Calculated properties

An iodine atom occupying a tellurium lattice site (ITe) in CdI2-type hafnium ditelluride (1 in 18) was studied in HSE06+D3(BJ), where its substitution energy equals -0.33 eV.